DFT results

We ran DFT (PBE) on monoclinic W$_{2}$MoS$_{5}$Te (Cm, monoclinic) (remark: doubtful) and found that its m$_{e}$* is 0.61 mₑ.

When cubic Zr$_{4}$Ni$_{3}$PdSn$_{4}$ (P-43m, cubic) is calculated with r2SCAN meta-GGA, the m$_{e}$* is 0.55 mₑ.

When Zn5Se3Te2 (Imm2) is calculated with DFT (PBE), the m$_{e}$* is 0.08 mₑ.

We ran DFT (PBEsol) on Cs6OBrCl3 (R-3c) and found that its m$_{e}$* is 0.38 mₑ.

When rhombohedral In$_{3}$GaAlP$_{5}$ (R3m, rhombohedral) is calculated with DFT (PBEsol), the m$_{e}$* is 0.10 mₑ.

When monoclinic HgGaAlTe$_{4}$ (C2, monoclinic) is calculated with DFT-LDA, the m$_{e}$* is 0.11 mₑ.

We ran PBE+D3 on a 2D sheet of tetragonal lead tetrafluoride (I4/mmm, tetragonal) (2L) and found that its m$_{e}$* is 0.87 mₑ.

We ran PBE+D3 on AuBr (P42/ncm) and found that its m$_{e}$* is 0.45 mₑ.

We ran PBE+D3 on a 2D sheet of beta-lead(II) oxide (Pbcm, orthorhombic) (1 monolayer) and found that its m$_{e}$* is 0.37 mₑ.

When WMoTe4 (Cm) is calculated with vdW-DF-cx (remark: doubtful), the m$_{e}$* is 0.52 mₑ.

We ran r2SCAN meta-GGA on perovskite barium zirconium sulfide (Pnma, orthorhombic) and found that its m$_{e}$* is 0.33 mₑ.

We ran PBE+D3(BJ) on ZrSn3S8 (P-3m1) and found that its m$_{e}$* is 0.65 mₑ.

We ran DFT (PBE) on a sheet of TiPt2Te2Se4 and found that its m$_{e}$* is 0.66 mₑ.

We ran DFT-LDA on a 2D sheet of monoclinic MgSn$_{5}$O$_{6}$ (Pm, monoclinic) (2L) and found that its m$_{e}$* is 0.64 mₑ.

When monoclinic Rb$_{2}$B$_{2}$SeS$_{5}$ (P2$_{1}$, monoclinic) is calculated with r2SCAN meta-GGA, the m$_{e}$* is 1.59 mₑ.

When monoclinic V$_{2}$MoO$_{8}$ (P2, monoclinic) is calculated with LAK, the m$_{e}$* is 1.10 mₑ.